## amorphous mixed oxide of indium, gallium and zinc in the atomic proportions 1:1:2, O atom (bonded to 2 In and 2 Zn; 2.61 Å from the defect) at an O vacancy (charge +2; the missing O was bonded to 4 In; nearest metals In at 2.3 Å, In at 2.4 Å, In at 2.4 Å, Zn at 2.8 Å and In at 3.3 Å)
r2SCAN results
remark: such values missed their lab check; a learned potential made the glass; includes a lasting rearrangement of the glass
¹⁷O quadrupolar coupling constant C_Q: 2.92 MHz
EFG tensor asymmetry: 0.64